Computed values

1. Bi2O2(SO4) in C2/c: r²SCAN E_f -1.48 eV/atom
2. TiV2O4 in Cmmm: r2SCAN+U E_f -2.63 eV/atom
3. tetragonal Zr4IrGa in #124: PBEsol E_f -0.56 eV/atom
4. orthorhombic Ti3GeN in #63: r²SCAN E_f -1.26 eV/atom
5. Nb3Fe5Co3Al in P3m1: r²SCAN E_f -0.09 eV/atom
6. Pb2WO5 in C2/m: r2SCAN+U E_f -1.84 eV/atom
7. orthorhombic SrAl2S4 in #70: r²SCAN E_f -1.70 eV/atom
8. tetragonal V4SiSb2 in #140: r²SCAN E_f -0.40 eV/atom
9. hexagonal Zr2VMn3 in #194: r²SCAN E_f -0.16 eV/atom
10. orthorhombic BaInPb in #62: r²SCAN E_f -0.63 eV/atom
11. monoclinic CaV3O8 in #12: r2SCAN+U+rVV10 E_f -2.60 eV/atom
12. orthorhombic FeSbO3 in #62: r2SCAN+U E_f -1.42 eV/atom
13. triclinic Y2CuGe4O12 in #2: r2SCAN+U+rVV10 E_f -2.37 eV/atom
14. tetragonal Mn2Pd3 in #139: r²SCAN E_f -0.48 eV/atom
15. MgFePt6 in Fm-3m: r²SCAN E_f -0.47 eV/atom
16. MnFe2Ga3 in Cmmm: r²SCAN E_f -0.15 eV/atom